Q: What does r2SCAN ΔSCF on r2SCAN+rVV10 geometries give for a surface Hf atom (bonded to 5 O and F, and to F of the adsorbate; 3.3 Å below the adsorbate-free surface's top heavy atom) beside intact adsorbed MoF6 on amorphous HfO2 surface with F at an areal density of 6.7 atoms/nm² (areal coverage of 0.84 per square nanometer) (remark: its lab check passed, but had no case like this; one small patch, and a learned potential made the glass; the surface is metastable, as it has a lower form; its calibration, in a metal, may not carry over; a bond of the surface opens; less sure for a transition metal in a compound)?
A: The core-level Hf 4f7/2 binding energy (from the vacuum level of the adsorbate-free surface, calibrated to one measured line) is 22.40 eV.